DFT results

3R-tungsten diselenide by DFT-LDA → energy difference ΔE with respect to the trigonal prismatic 2H phase 2.68 meV per atom